- Al_Hf in a stack of (001)-oriented m-HfO2 between (001)-oriented TaN electrodes, 3.2 Å from the electrode's outer plane at interface 1, in the monoclinic HfO2, at a site bonded to 1 N + 6 O, 7.5×10¹³ per cm²: PBEsol (remark: one site in one model; the defect moves or rebonds away from this site; includes another atom's leaving its site) number of electrons transferred from the defect to the electrode (Bader) -0.51, Bader effective charge of the Al atom (negative = electrons gained) 1.75 e
- InP (F-43m), periodically ordered alloy containing 1 Sc_In per 8 In lattice sites, In7ScP8 (F-43m), uncharged cell, stretched in the [111] direction with all other strains free to relax: r²SCAN transverse strain perpendicular to the loading direction and to [1-10] at 15% tensile strain -2.6 %, transverse strain perpendicular to the loading direction and to [1-10] at 16.8% tensile strain -2.7 %, transverse strain perpendicular to the loading direction and to [1-10] at 17.5% tensile strain -2.7 %, transverse strain perpendicular to the loading direction and to [1-10] at 18.8% tensile strain -2.6 %, transverse strain perpendicular to the loading direction and to [1-10] at 20% tensile strain -2.5 %
- amorphous SiO2 network, one Cl2 molecule, at the TS, bottleneck of one cell, ring = 7 Si + 7 O, d(bottleneck center–nearest atom) = 2.2 Å in the unperturbed host, guest–host d_min = 2.79 Å for Cl···O: r2SCAN+rVV10 (remark: a learned potential made the glass) ω_harm of the guest (highest mode, fixed host) 560 cm⁻¹, 2nd largest harmonic wavenumber of the guest species with the host immobilized 230 cm⁻¹, 3rd highest guest harmonic frequency in the frozen-host approximation 220 cm⁻¹, 4th highest harmonic frequency of the guest (host atoms fixed) 160 cm⁻¹, 5th highest harmonic frequency of the guest (host atoms fixed) 160 cm⁻¹
- Ge-doped m-HfO2 (P21/c), 18.8 cat% Ge, no applied stress, one SQS realization with cell contents Hf26Ge6O64: LDA (remark: not checked against measurements; the monoclinic phase is strongly distorted) pseudocubic short-axis length 5.009 Å, pseudocubic lattice parameter bpc, with apc ≤ bpc ≤ cpc 5.015 Å, longest pseudocubic lattice parameter 5.274 Å
- TiN(111) slab capped by a complete O plane in place of the next N plane, with one O–H bond per three capping O atoms, surface O atom (bonded to 3 Ti, and to Al of the adsorbate; level with the adsorbate-free surface's top heavy atom) beside reacted AlMe2(OiPr) (turned into C5H14AlO (with H from the slab, on O)), at a coverage of 1.08/nm²: r2SCAN on r2SCAN+rVV10 geometries (remark: an idealized termination; other products may be lower) Bader charge on O in the ground state -1.46 e, final-state Bader charge of O, including the core-hole charge -0.91 e
- Zr4Al3 (P6/mmm), interstitial Al: RPBE + transition-state theory with r2SCAN vibrations (remark: the same calculation in r2SCAN missed its lab check on diffusion in compounds; a lower path may exist) lg D of the migrating defect in the [001] direction (c axis), D in cm² s⁻¹, 300 °C -10.3
- RhHfSi (Pnma), relaxed using the r2SCAN functional, b the shortest axis and c the longest: r²SCAN resistivity–mean free path product for transport along a, constant-λ approximation 21.4 ×10⁻¹⁶ Ω m², b-axis ρ₀λ figure of merit in the constant-mean-free-path approximation 15.4 ×10⁻¹⁶ Ω m², c-axis ρ₀λ figure of merit in the constant-mean-free-path approximation 14.3 ×10⁻¹⁶ Ω m², resistivity × mean free path (constant MFP, based on direction-averaged conductivity) 16.5 ×10⁻¹⁶ Ω m²
- gas-phase dissociation SiF3(OPh)⁺ → SiF2(OPh)⁺ + F: ωB97M-V//ωB97X-D3(BJ) (remark: not checked against measurements) dissociation energy at 0 K 6.07 eV